[PBEsol] IrMn₃ (I4/mmm, no. 139), biaxial ε∥ = -1.2%, (001) plane: density of states N(E) averaged over approximately EF ± 0.2 eV = 1.391 states/eV per atom, spin polarization near EF = 5.35 %, maximum spin magnetic moment on a single atom = 0.467 μ_B, total energy per atom referenced to zero strain = 5.148 meV atom⁻¹, average in-plane normal stress (+ tensile, − compressive) = -5.867 GPa; vs measured: unstrained IrMn3 (phase not stated): ordered moment 2.6 μB (for Mn)
[r2SCAN] tungsten carbide (WC) (P4/nmm, no. 129): density of states N(E) averaged over approximately EF ± 0.2 eV = 0.463 states/eV per atom, mean Fermi velocity ⟨vF⟩ = 7.364 10⁵ m/s
[rev-vdW-DF2] 2H-SSeW: density of states N(E) averaged over approximately EF ± 0.2 eV = 0.413 states/eV per atom, G_VRH = 37.37 GPa, Hill-averaged Young's modulus = 89.70 GPa, elastic modulus C11 = 164.8 GPa, elastic modulus C12 = -1.56 GPa, elastic modulus C13 = 26.55 GPa
[MS0] IrRhSr₂Zn₄ (Amm2, no. 38), [001], [100] shear strain component = +1.12%: density of states N(E) averaged over approximately EF ± 0.2 eV = 0.496 states/eV per atom
[r2SCAN] Cu₂GaMnSe₄ (I4̄2m, no. 121): density of states N(E) averaged over approximately EF ± 0.2 eV = 0.331 states/eV per atom, spin polarization near EF = 96.97 %, maximum spin magnetic moment on a single atom = 4.027 μ_B
[LDA] IrNiSi₄ (R3̄m, no. 166), uniaxial strain ε = -0.8% along [0001]: density of states N(E) averaged over approximately EF ± 0.2 eV = 0.234 states/eV per atom, total energy per atom referenced to zero strain = 0.543 meV atom⁻¹, stress along the uniaxial loading direction (positive for tension) = -1.633 GPa
[rev-vdW-DF2] bcc titanium: density of states N(E) averaged over approximately EF ± 0.2 eV = 2.199 states/eV per atom, mean Fermi velocity ⟨vF⟩ = 3.075 10⁵ m/s
[HSE06] CuMg₃Si₂Y₃ (P6̄2m, no. 189): density of states N(E) averaged over approximately EF ± 0.2 eV = 0.156 states/eV per atom
[LDA] Pd4SnSb (P4mm), on the lattice of Ag4SnSb: density of states N(E) averaged over approximately EF ± 0.2 eV = 0.500 states/eV per atom
[PBEsol] Bi₂OSc₂ (P4/mmm, no. 123), under an applied pressure of 8 GPa: density of states N(E) averaged over approximately EF ± 0.2 eV = 0.784 states/eV per atom
[rSCAN] lanthanum diphosphide (LaP₂) (Fm3̄m, no. 225): density of states N(E) averaged over approximately EF ± 0.2 eV = 1.023 states/eV per atom, mean Fermi velocity ⟨vF⟩ = 5.399 10⁵ m/s
[optB88-vdW] HfTiTa2Si4 (Pmmm): density of states N(E) averaged over approximately EF ± 0.2 eV = 0.490 states/eV per atom
[LDA] Hf₂N₄Zr₃ (P3̄m1, no. 164), under an applied pressure of 12 GPa (remark: doubtful): density of states N(E) averaged over approximately EF ± 0.2 eV = 0.435 states/eV per atom
[HSE06] Ag₂Au₄Bi₃ (C2/m, no. 12), at the lattice parameters of Au₄Ag₂In₃: density of states N(E) averaged over approximately EF ± 0.2 eV = 0.312 states/eV per atom
[PBEsol] AlNi₄Ti₂Zn (P3̄m1, no. 164): density of states N(E) averaged over approximately EF ± 0.2 eV = 0.800 states/eV per atom, G_VRH = 54.33 GPa, Hill-averaged Young's modulus = 147.3 GPa, elastic modulus C11 = 263.8 GPa, elastic modulus C12 = 132.0 GPa, elastic modulus C13 = 117.3 GPa
[TM] PdRh (I4₁/amd, no. 141), uniaxial strain ε = +3% along [001]: density of states N(E) averaged over approximately EF ± 0.2 eV = 1.741 states/eV per atom, mean Fermi velocity ⟨vF⟩ = 2.994 10⁵ m/s, total energy per atom referenced to zero strain = 8.092 meV atom⁻¹, stress along the uniaxial loading direction (positive for tension) = 6.269 GPa